Computed values

interstitial Ga in amorphous ZrO2, charge +3, mean over cells' lowest sites / r2SCAN (remark: a learned potential made the glass) / Bader partial charge of gallium 1.97 e / total magnetisation 0.0 μ_B
GaAs, (Ga(As) + O(As)) complex, charge -1 / r2SCAN / Bader charge of one Ga atom 4.4 Å from the defect center 0.45 e / ⟨q_Bader⟩ over 2 As atoms at 5.0 Å from the defect centre -0.67 e / ⟨q_Bader⟩ over 2 As atoms at 5.1 Å from the defect centre -0.67 e / Bader charge of one As atom 5.3 Å from the defect center -0.67 e / Bader charge of one As atom 5.8 Å from the defect center -0.67 e
bare (010) face of beta-Ga2O3, surface Ga atom (bonded to 3 O, and to O of the adsorbate; level with the adsorbate-free surface's top heavy atom; one of 2 alike) beside reacted H2O2 (split into O2 (on Ga) and 2 × H (on O)), coverage 0.73 per nm² / r²SCAN on r²SCAN+rVV10 geometries (remark: the surface is metastable, as it has a lower form; other products may be lower) / Bader atomic charge q(Ga) in the electronic ground state 1.88 e / Bader charge on Ga in the core-hole state, including the charge of the hole 2.24 e
(10-10) surface of GaN with one NH2 group bound to each outermost gallium atom and one hydrogen atom to each outermost nitrogen atom, surface Ga atom (bonded to 3 N, and to O of the adsorbate; 1.8 Å below the adsorbate-free surface's top heavy atom) beside reacted atomic O (turned into H2NO (with NH2 from the slab, on Ga)), coverage 1.01 per nm² / r²SCAN on r²SCAN+rVV10 geometries (remark: other products may be lower) / Bader atomic charge q(Ga) in the electronic ground state 1.69 e / Bader charge on Ga in the core-hole state, including the charge of the hole 2.02 e